DFT results

r²SCAN on HSE06 geometries predicts that F on N's site next to Fe on Ga's site in wurtzite GaN (space group P63mc) (charge +1, spin 2, about Cs symmetry, nucleus: Ga with 4 N at 1.94 to 1.96 Å, 2.88 Å from the atom with the most spin, mean of 2 alike) (remark: the isotropic part lacks core polarization; in a test radical the isotropic part was over 25% off the all-electron value) has a ⁶⁹Ga isotropic hyperfine coupling of 9.68 MHz and a dipolar hyperfine coupling T(⁶⁹Ga) (A∥ = A_iso + 2T) of 0.89 MHz.

HSE06 hybrid DFT predicts that a tungsten dopant on an indium site next to the gallium vacancy in monoclinic InGaZnO₄ (space group No. 10) (Ga and Zn ordered in rows, charge -1, spin 1/2, on the In site with 6 O at a mean 2.19 Å, about C1 symmetry, nucleus: Ga with 5 O at 1.79 to 2.14 Å, 3.62 Å from the atom with the most spin) (remark: sensitive to the k-mesh; the isotropic part lacks core polarization) has a ⁶⁹Ga isotropic hyperfine coupling of 24.1 MHz and a dipolar hyperfine coupling T(⁶⁹Ga) (A∥ = A_iso + 2T) of 1.60 MHz.

r²SCAN on HSE06 geometries predicts that Ga on Al's site next to a vacancy of Al in wurtzite AlN (space group P63mc) (charge -1, spin 1, about C1 symmetry, nucleus: Ga with 4 N at 1.91 to 1.95 Å, part of the defect, 3.78 Å from the atom with the most spin) (remark: the isotropic part lacks core polarization; in a test radical the isotropic part was over 25% off the all-electron value) has a ⁶⁹Ga isotropic hyperfine coupling of -45.8 MHz and a dipolar hyperfine coupling T(⁶⁹Ga) (A∥ = A_iso + 2T) of 1.63 MHz.

r²SCAN on HSE06 geometries predicts that a sulfur dopant on an oxygen site in monoclinic Ga₂O₃ (charge +3, spin 1/2, on the O site with 3 Ga at a mean 1.91 Å, about C1 symmetry, nucleus: Ga with 3 O at 1.78 to 1.81 Å and 1 S at 2.36 Å, 2.36 Å from the atom with the most spin) (remark: this charge is never the stable one; the isotropic part lacks core polarization; in a test radical the isotropic part was over 25% off the all-electron value) has a ⁶⁹Ga isotropic hyperfine coupling of -28.9 MHz and a dipolar hyperfine coupling T(⁶⁹Ga) (A∥ = A_iso + 2T) of -1.17 MHz.